DFT results

Within r2SCAN meta-GGA, an O atom (bonded to 1 In, 1 Ga and 1 Zn; 3.65 Å from the defect) at an O vacancy holding one H (charge +1; as H on metal; the missing O was bonded to 2 Ga and 2 Zn; nearest metals Zn at 1.7 Å, Ga at 1.7 Å, Ga at 2.3 Å, Zn at 2.6 Å and Zn at 3.6 Å) in amorphous InGaZnO$_4$ (a-InGaZnO$_4$) (remark: not checked against measurements; a learned potential made the glass; without the cell's charged background, about 0.2 eV higher per unit of positive charge; with the core hole its sign may differ) is found to have an initial-state chemical shift of the O 1s binding energy from its mean in the defect-free film of 0.00 eV and an O 1s binding energy shift in the initial-state approximation, relative to the same atom without the defect of -0.09 eV.